Formula, Space group, Theory, Remark, ΔH_mix relative to As2Te3 (C2/m) and As2S3 (C2/m) [meV per atom]
monoclinic As2Te2S, "C2/m, monoclinic", DFT (LDA), doubtful: it includes the strain energy of another functional's geometry, 34.37